DFT results

## SrMg5P4 [P-3m1, trigonal]
HSEsol results
computed minimum vertical band gap: 2.575 eV

## Rh3Ni [P63/mmc, hexagonal], pressurized to 8 GPa
GGA-PBEsol results
cell volume per atom: 12.6 A^3/atom

## C54 TiGe2 [Fddd, orthorhombic], (010)-plane biaxial strain: +0.5%
HSE results
density of states within about 0.2 eV of the Fermi energy: 0.276 states/eV per atom
elastic strain energy: 0.844 meV per atom
average in-plane stress (σxx + σyy)/2 (tensile > 0): 1.810 GPa

## AlSbSiS [P3m1, trigonal]
LDA results
cell volume per atom: 24.4 A^3/atom

## Ca2ScNbO6 [P4/mmm, tetragonal]
GGA-PBEsol results
ΔHf: -3.09 eV atom⁻¹

## V9MoW [Cm, monoclinic], pressurized to 3 GPa
r²SCAN results
density of states within about 0.4 eV of the Fermi energy: 1.300 states/eV per atom

## Mo7Ni [P2/m, monoclinic]
GGA-PBEsol results
theoretical density: 10.26 g/cm3
mean nearest-neighbour (NN) spacing: 2.647 Å
lattice parameter a: 2.656 Å
lattice parameter b: 8.739 Å
c-axis lattice parameter: 5.179 Å
conventional unit cell angle β: 100.3 °

## Mn2Au3 [I4/mmm, tetragonal]
LDA results
total magnetic moment per atom: 1.55 μB per atom

## Y3Co2Sn3 [C2/m, monoclinic], (001)-plane biaxial strain: -2.25%
r²SCAN results
lattice parameter a: 16.11 Å
lattice parameter b: 4.257 Å
c-axis lattice parameter: 5.122 Å
theoretical density: 7.104 g/cm3
mean nearest-neighbour (NN) spacing: 2.707 Å
minimum first-shell distance around Sn: 2.472 Å

## LaAlH6 [R-3m]
r²SCAN results
bulk modulus: 61 GPa

## Pt2Ni9Ge [I4/mmm], I4/mmm order with 56% unlike pairs
r²SCAN results
total magnetic moment per atom: 0.52 μB per atom

## AuS2I [C2221, orthorhombic]
rev-vdW-DF2 results
computed energy band gap: 0.64 eV

## cubic Hf3N4 [I-43d, cubic], +2.4% axial strain along [111] at fixed cross-section
PET-OMat-S (machine-learned potential) results
elastic strain energy: 5.712 meV per atom
σ_uniaxial (tensile > 0): 6.559 GPa

## TiTaO4 [I-4m2, tetragonal], (001)-plane biaxial strain: +0.8%
GGA-PBEsol results
density of states within about 0.2 eV of the Fermi energy: 0.630 states/eV per atom
degree of spin polarisation around EF: 72.28 %
maximum local spin moment: 0.545 Bohr magnetons
elastic strain energy: 1.372 meV per atom
average in-plane stress (σxx + σyy)/2 (tensile > 0): 2.530 GPa

## La2PdPtGe2N2 [P-4m2, tetragonal], uniaxial strain ε = -0.8% along [110]
r²SCAN results
lattice parameter a: 3.996 Å
c-axis lattice parameter: 8.802 Å
theoretical density: 8.892 g/cm3
mean nearest-neighbour (NN) spacing: 2.153 Å
minimum first-shell distance around Ge: 1.887 Å
longest center-to-vertex distance in the Ge coordination polyhedron: 1.887 Å

## Mg3CuO4 [Cmmm, orthorhombic]
r²SCAN results
cell volume per atom: 9.4 A^3/atom